{"formula": "Li2HfCl6", "sg": "R-3", "case": "-1% uniaxial strain along [11-20]", "xc": "r²SCAN+D3(BJ)", "strain energy Es [meV/atom]": 0.334, "applied uniaxial stress (σ > 0 for tension) [GPa]": -0.486}
{"formula": "Sr4Sb2O", "sg": "I4mm", "case": "+2% uniaxial strain along [001]", "xc": "SevenNet-0+D3(BJ) (machine-learned potential)", "remark": "doubtful", "strain energy Es [meV/atom]": 2.072, "applied uniaxial stress (σ > 0 for tension) [GPa]": 1.048}
{"formula": "inverse Heusler CoFe2Si", "case": "+1.5% (001) biaxial strain", "xc": "PET-OMat-S (machine-learned potential)", "strain energy Es [meV/atom]": 4.264, "average in-plane normal stress (+ tensile, − compressive) [GPa]": 4.098}
{"formula": "2H-WSe2", "case": "uniaxial strain ε = +1% along [11-20]", "xc": "MACE-MPA-0+D3(BJ) (machine-learned potential)", "strain energy Es [meV/atom]": 1.156, "applied uniaxial stress (σ > 0 for tension) [GPa]": 1.765}
{"formula": "FrCdCl3", "sg": "Pm-3m", "case": "+1.5% shear strain between [110] and [001]", "xc": "r²SCAN+SOC", "strain energy Es [meV/atom]": 0.334, "shear stress component [GPa]": 0.242}
{"formula": "orthorhombic Mg2Cd2HgTe5 (magnesium cadmium mercury telluride)", "sg": "Imm2", "case": "+1.6% (100) biaxial strain", "xc": "PBEsol", "strain energy Es [meV/atom]": 3.318, "average in-plane normal stress (+ tensile, − compressive) [GPa]": 0.980}
{"formula": "trigonal Sc3Te2Se", "sg": "P-3m1", "case": "uniaxial strain ε = -3% along [0001]", "xc": "MACE-MPA-0 (machine-learned potential)", "strain energy Es [meV/atom]": 3.583, "applied uniaxial stress (σ > 0 for tension) [GPa]": -1.581}
{"formula": "Ir4P4Te3S", "sg": "R3", "case": "-1.5% biaxial strain in the (0001) plane", "xc": "MACE-MPA-0 (machine-learned potential)", "strain energy Es [meV/atom]": 7.940, "average in-plane normal stress (+ tensile, − compressive) [GPa]": -4.766}